Simulation summary

The (001) surface of Sc₃GeS₂ (space group Immm, #71) (5.6 Å film) was studied in r2SCAN, where its surface energy γ equals 1.22 J m-2.

Within PET-OMat-S (machine-learned potential), the (010) surface of AuNiSr₃ (space group C2/m, #12) (8.2 Å film) is found to have a surface energy γ of 0.42 J m-2.

The (010) surface of ordered InGaS₀.₅Te₂.₅ (space group Cm, #8) (4.2 Å film) was studied in HISS (remark: doubtful: it includes the strain energy of another functional's geometry), where its surface energy γ equals 0.19 J m-2.

Within PBEsol, the (101̄0) surface of BiKTe₂ (space group R3̄m, #166) (7.8 Å film) is found to have a surface energy γ of 0.40 J m-2.

Within HSE06, the (11-20) surface of CaY2Te3 (space group P-3m1) (4.4 Å film) (remark: doubtful: it includes the strain energy of another functional's geometry) is found to have a surface energy γ of 0.63 J m-2.

The (110) surface of Au₄RhSc₅ (space group P4/mmm, #123) (9.4 Å film) was studied in r2SCAN, where its surface energy γ equals 1.22 J m-2.

The (100) surface of NiCoCaGe₂ (space group I4̄m2, #119) (5.9 Å film) was studied in PBEsol, where its surface energy γ equals 1.48 J m-2.

Within r2SCAN, the (110) surface of PdTa₅ (space group P4/mmm, #123) (4.6 Å film) is found to have a surface energy γ of 2.51 J m-2.